| crystal | symmetry | system | functional | remark | result |
|---|---|---|---|---|---|
| Ba4SrPbCa2Se6S2 | P1 | - | SCAN0 | doubtful: it includes the strain energy of another functional's geometry | enthalpy of mixing ΔH_mix from the P1 end members Ba₂SrCaSe₃S and Ba₂PbCaSe₃S 0.442 meV atom⁻¹ |
| ordered Zr₀.₅Ti₀.₅Se₂ | - | 2D sheet | SCAN | - | IP 5.61 eV |
| In₂AlGa₅As₆Sb₂ | P3m1 | distant pair | HSE06 | - | calculated widest gap in the density of states around E_F 0.261 eV; calculated gap between the highest occupied and lowest unoccupied levels 0.261 eV |
| MgHg2Zn2Se5 | I-4m2 | (100) surface, 6.2 Å film | HISS | - | IP 6.22 eV |
| MnPt2Cu6 | C2/m | - | PBEsol | not the ground state | volume 12.4 A^3/atom |
| BSe | Fmm2 | 2D sheet, 4-layer stack | HSE06+D3 | - | average nearest-neighbor distance 1.893 Å; geometric thickness (center to center of the outermost atoms) 25.78 Å; average layer spacing d_avg 7.406 Å |
| U₃Si | I4/mcm | (101) facet, film thickness 4.8 Å | r2SCAN+SOC | - | work function φ 3.65 eV |
| Tl₂MoO₄ | C2 | substitutional vanadium on the Mo site, site fraction 1/4 | r2SCAN | - | net spin magnetic moment per cell 1 μ_B; largest local spin magnetic moment μ_spin 0.250 μ_B |
| BaCuO2 | P3121 | (10-10) surface, 6.5 Å film | PBEsol | - | calculated band-gap energy 0.40 eV |
| ZrIrRhIn | I4̄m2 | - | HSE12s | - | average DOS within approximately ±0.4 eV of the Fermi level 0.204 states/eV per atom |
| PdAuSn₆Sb₂ | C2 | - | PET-MAD-S 1.6 (machine-learned potential) | - | incompressibility 52 GPa |
| HfZr₂TiN₄ | P4mm | (110) facet, film thickness 11.2 Å | PBEsol | - | E_surf 1.54 J m-2 |
| Sc₆Ni₃PtCu₆ | P6̄ | - | r2SCAN | - | enthalpy of formation -0.39 eV per atom |
| LiLuC₂O₆ | R3̄ | Ti_Lu, site fraction 1/4 | MVS | - | net spin magnetic moment per cell 0.996 μ_B; largest local spin magnetic moment μ_spin 0.898 μ_B |
| Ti₃Se₄ | C2/m | (010) facet, film thickness 5.2 Å | r2SCAN | - | average nearest-neighbor distance 2.485 Å; slab thickness between the outermost nuclei 4.597 Å; minimum distance between any two atoms 2.453 Å |
| ZrTaO4 | P21/c | (001) surface, 7.9 Å film | PBEsol | - | work function φ 3.42 eV |